{"formula": "spinel CdAl2S4", "sg": "Fd-3m", "xc": "r²SCAN", "density [g/cm3]": 3.58, "formation energy with respect to competing phases [meV atom⁻¹]": 23, "cohesive energy [eV atom⁻¹]": 4.01, "measured": "density 3.65 g/cm³ (spinel, phase made at high pressure)"}
{"formula": "β-CuNb2O6", "xc": "r2SCAN+U", "density [g/cm3]": 5.63, "formation energy with respect to competing phases [meV atom⁻¹]": -3, "measured": "CuNb2O6 (phase not stated): density 5.6 g/cm³"}
{"formula": "half-Heusler FeSbTa", "sg": "F-43m", "xc": "r²SCAN", "density [g/cm3]": 11.51, "formation energy with respect to competing phases [meV atom⁻¹]": -55, "cohesive energy [eV atom⁻¹]": 5.24}
{"formula": "Ca2Pt9In2Ga6", "sg": "R-3m", "xc": "r²SCAN", "density [g/cm3]": 12.50, "cohesive energy [eV atom⁻¹]": 4.83, "total DOS at the Fermi energy [per eV per atom]": 0.321}
{"formula": "Sr4La4Al7ReO24", "sg": "P-43m", "xc": "r²SCAN", "density [g/cm3]": 6.25, "formation energy with respect to competing phases [meV atom⁻¹]": 38, "cohesive energy [eV atom⁻¹]": 6.37}
{"formula": "Y4As3Se", "sg": "I4/mmm", "xc": "r²SCAN", "density [g/cm3]": 5.60, "formation energy with respect to competing phases [meV atom⁻¹]": 1, "cohesive energy [eV atom⁻¹]": 5.38, "total DOS at the Fermi energy [per eV per atom]": 0.21}
{"formula": "BaCo2MnO6", "sg": "R-3", "xc": "r2SCAN+U", "density [g/cm3]": 5.20, "formation energy with respect to competing phases [meV atom⁻¹]": -13}
{"formula": "InO6Rh2Y", "sg": "Pmc2_1", "xc": "revTPSS", "density [g/cm3]": 7.48}